compound, case, method, remark, shortest N-Al distance from the solute [Å], shortest N-Ir distance from the solute [Å], Bader charge of the N solute [e], Voronoi volume of the N solute [Å³]
interstitial N at the IrAl(110)/O-terminated α-quartz SiO2(0001) interface, "most stable site, solute coverage 1 atom per 1.27 nm², 10:6 coincidence cell, 0° rotation, SiO2 strained 1.4% and -0.6%", r2SCAN meta-GGA, "an idealized interface, with no sites tried inside the SiO2; the partner has distorted; the host has moments that may be an artifact", 1.89, 2.03, -1.61, 13.3